DFT results

compound; symmetry; case; theory; remark; result
Rh3PtAl4; P4/mmm; -; the RPA on formation and cohesion (on r2SCAN's orbitals); -; "formation energy E_f at the RPA level -1.06 eV per atom; E_coh (RPA) 5.49 eV per atom"
CrNbO5; C2; -; r2SCAN+U+rVV10; -; volume per atom 12.2 Å^3/atom
CsAu3Sn; Pm-3m; -; r2SCAN+rVV10; -; formation enthalpy -0.11 eV per atom
V7O9; R3c; -; r2SCAN+U; -; "maximum atomic magnetic moment μ_max 1.87 Bohr magnetons; Js 0.00 T; magnetic energy difference ΔE = E_other − EFM (lowest-energy other order) -113 meV per magnetic atom"
Sr3Ca5Mn8O24; Pmc2_1; -; r2SCAN+U; -; formation enthalpy -2.52 eV per atom
KP3I4; P-1; -; r2SCAN+rVV10; -; "ρ_calc 3.78 g/cm^3; energy above the convex hull of competing phases 40 meV/atom; cohesive energy of the solid 2.59 eV per atom"
Rb7Ag8F24; Pm-3m; -; r²SCAN; -; volume per atom 16.5 Å^3/atom
ScZr4Ti3Fe16; P-43m; -; GGA-PBEsol; -; magnetic moment 0.93 Bohr magnetons per atom
Sn2GeO6; Pnnm; -; r2SCAN+rVV10; -; magnetic moment 0.00 Bohr magnetons per atom
InTiO; P-1; -; r²SCAN; -; volume per atom 15.1 Å^3/atom
HfTaFe4Sn2; P4/mmm; -; r²SCAN; -; "shear modulus G 89 GPa; tensile modulus 221 GPa"
xifengite (Fe5Si3); -; (10-10) surface plane; r²SCAN; -; work function 4.88 eV
KVO(PO4); P4/n; -; r2SCAN+U; the magnetic order is undecided; "maximum atomic magnetic moment μ_max 0.71 Bohr magnetons; Js 0.09 T; magnetic energy difference ΔE = E_other − EFM (lowest-energy other order) 0.0 meV per magnetic atom"
YGa3Ge; C2/m; -; r²SCAN; -; "ρ_calc 6.28 g/cm^3; energy above the convex hull of competing phases 61 meV/atom; cohesive energy of the solid 3.71 eV per atom; Fermi-level density of states 0.22 per eV per atom"
Fe2SnGe; R-3m; -; r²SCAN; the magnetic order is undecided; magnetic moment 0.00 Bohr magnetons per atom
Cu2MoO5; C2/m; -; r2SCAN+U; -; "ρ_calc 5.42 g/cm^3; energy above the convex hull of competing phases 25 meV/atom"